* GeRu₅ [#65]: PET-OMat-S (machine-learned potential) frequency of the lowest Γ-point optical mode (negative values denote imaginary frequencies) 42.58 cm^-1